DFT results

Compound & Symmetry & System & Theory & Result \\
\hline
CuTa2Se4 & Pmn21 & - & r2SCAN & mean surface energy of the equilibrium shape 0.74 J/m²; share of the equilibrium shape on its main form of face 38 %; flatness of the equilibrium shape 1.56; elongation of the equilibrium shape 1; sphericity of the equilibrium shape 0.91; formation energy of a 5 nm particle -0.674 eV per atom \\
Cu9Ta8O24 & C2/m & (11-2)-oriented surface & r2SCAN & surface energy 0.76 J/m2 \\